Computed values

HISS run on W_Ga near the a-SiO₂/a-InGaZnO₄ interface, in the amorphous InGaZnO₄, 0.3 Å away from interface 1 (remark: one site in one model; the glass itself may hold the carrier) finished: transition level above valence band of amorphous InGaZnO4 (+2/+1) = 2.78 eV